Calculated properties

LAK run on tetragonal V₄Mo₃Mn in P4/mmm, tetragonal (remark: doubtful: it includes the strain energy of another functional's geometry) finished: energy of formation = 0.0 eV per atom
GGA-PBEsol run on orthorhombic Pd₆AuAl₂ in Fmmm, orthorhombic finished: energy of formation = -0.6 eV per atom
PET-MAD-S 1.6 (machine-learned potential) run on tetragonal Sc₂Sn in P4/nmm, tetragonal finished: energy of formation = -0.6 eV per atom
AM05 run on monoclinic ZrPt₃Ge₂Si₂ in Pm, monoclinic (remark: doubtful: it includes the strain energy of another functional's geometry) finished: energy of formation = -0.5 eV per atom
OFR2 run on cubic Hf₃AuN in Pm-3m, cubic finished: energy of formation = -1.0 eV per atom
GGA-PBEsol run on orthorhombic AgAu₂Sn in Cmc2₁, orthorhombic finished: energy of formation = 0.0 eV per atom
GGA-PBEsol run on trigonal B₄NP₂As in P3m1, trigonal finished: energy of formation = -0.1 eV per atom
HSE06+D3(BJ) run on triclinic C₁₄H₄O₁₂ in P-1, triclinic (remark: doubtful: it includes the strain energy of another functional's geometry) finished: energy of formation = -0.2 eV per atom
HSE run on ZrTa2SiC4 in P3m1 finished: energy of formation = -0.1 eV per atom
GGA-PBEsol run on tetragonal Ti₄Ag₃Au₅ in I4mm, tetragonal, I4mm order with 60% unlike pairs finished: energy of formation = -0.2 eV per atom
r2SCAN+rVV10 run on trigonal ZrNbSe₂Te₂ in P3m1, trigonal finished: energy of formation = -1.0 eV per atom
r²SCAN run on rhombohedral TiInF₆ in R-3m, rhombohedral finished: energy of formation = -3.0 eV per atom